First-principles data

compound & system & functional & remark & lower bound on log10(r_uptake on Mo(110) / r_uptake on SiO2) at 550 °C & upper limit of log10 of the uptake rate on Mo(110) over that on SiO2 at 550 °C \\
\hline
clean Mo(110) vs. amorphous SiO2 with 4.1 OH/nm² & initial uptake of MoOCl4 after the inhibitor aniline (100 Pa; a full layer wherever it stays), precursor gas at 10 Pa & transition-state theory on r2SCAN+rVV10 (no better than guessing on published processes) & this method missed its lab check on sticking probabilities; first steps on ideal surfaces, not a film's selectivity; one patch of a glass that a learned potential made; the limits are for a further step that takes 1 s or no time; the slab has a lower form; this approach missed its lab check on selectivity; uptake on Mo(110) may be too high & -0.4 & 2.3 \\